Compound  Symmetry  Case  Theory  Result  experiment
Al5Co6Mn  Cmmm  -  DFT-r2SCAN  net magnetization 0.00 μ_B/atom  -
ZnPdLaSi2  I-4m2  -  DFT-r2SCAN  rigidity modulus 67 GPa; elastic modulus (E) 167 GPa  -
ZnPdZr6  Pm-3  -  DFT-PBEsol  formation enthalpy -0.24 eV per atom  -
milotaite (PdSbSe)  -  -  Eliashberg theory (on r2SCAN's linear response, with PBEsol's spin-orbit correction)  λ⟨ω²⟩ 119 meV²; α²F-weighted log-average phonon energy from r2SCAN, including any correction for SOC 14.3 meV  -
Ru3Si  P4/mmm  -  DFT-r2SCAN  transport spin polarization (negative if minority spins dominate) 0.00 %; lowest plasma frequency ωp along any direction 4.93 eV; largest principal plasma frequency 6.28 eV; electron mean free path–resistivity product λρ_0 8.3 10⁻¹⁶ Ω m²; ρλ along the best axis 7.4 10⁻¹⁶ Ω m²; worst-axis ρλ product 11.4 10⁻¹⁶ Ω m²  -
Hf2AcN3  Immm  -  DFT-r2SCAN  a* minus b* in the CIE L*a*b* colour space -12.7  -
ordered ZnGe0.5Si0.5P2  I-4  -  DFT-r2SCAN  cell volume per atom 19.4 Å³ per atom  -
dicalcium nitride (Ca2N)  R-3m  -  rev-vdW-DF2  net magnetization 0.00 μ_B/atom  -
HfZr2C2  Fddd  -  DFT-r2SCAN  width of the spectral range with hyperbolic behavior 0.00 eV; chroma C* 5; lightness L* 71; CIE a* 2; colour coordinate b* 4; lowest plasma energy Ep over electric-field directions 2.29 eV  -
WO5P  Pna21  -  r2SCAN+U  formation enthalpy -2.32 eV per atom  -
ordered Mg0.25Cd0.75Te  I-42m  temperature: 300, mass of: Cd, mass: 171.2  Boltzmann equation in r2SCAN, with Cd's mass set to 171.2  share of κ_lat due to interband phonon tunnelling at 300 K (r2SCAN, Boltzmann equation, mass substitution on one element) 2.00 %; Γ_4ph/Γ_total of heat-carrying phonons at 300 K (r2SCAN, BTE, mass of one element changed) 22.0 %; mean free path above which phonons carry half of the heat at 300 K (Boltzmann transport equation, r²SCAN, altered mass for one element) 200.8 nm; lattice thermal conductivity along the a axis at 300 K from the Boltzmann transport equation in r2SCAN with the atomic mass of one element changed 3.51 W/mK; b-axis lattice thermal conductivity at 300 K (BTE, r2SCAN) with the atomic mass of one element changed 3.51 W/mK; κph ∥ c (300 K, phonon BTE, DFT-r2SCAN, modified mass for one element) 3.33 W/mK  -
MgHf2O5  Cmcm  -  DFT-r2SCAN  theoretical density 7.23 g/cm^3; decomposition energy (negative if stable) 42 meV per atom; energy of cohesion 7.13 eV per atom  -
HfCa4N4  P-1  -  DFT-HSE06  assured hole density-of-states effective mass (HSE06) 2.58 m_0  -
AlB2-type TaB2  P6/mmm  -  DFT-r2SCAN  net magnetization 0.00 μ_B/atom  -
antimony telluroiodide (SbTeI)  C2/m  -  DFT-HSE06  theoretical direct gap Eg^dir 1.54 eV; theoretical E_gap with SO coupling 1.04 eV  SbTeI (phase not stated): optical gap = 1.25 eV (along c, E parallel to c)
Bi3Ba4O10  I4/mmm  -  r2SCAN, with independent particles  extinction coefficient k of the film at 365 nm 0.43; film n at 365 nm 2.07  -